Calculated properties

## bare monoclinic HfO2(001), N atom (bonded to H and 2 C, and to Hf of the surface) of intact adsorbed HNMe2, coverage 0.95 per nm²
PBEsol ΔSCF on r²SCAN+rVV10 geometries results
remark: not checked against measurements; the surface is metastable, as it has a lower form
N 1s core-level shift relative to N bonded to H and 2 C in gas-phase HNMe2: 0.95 eV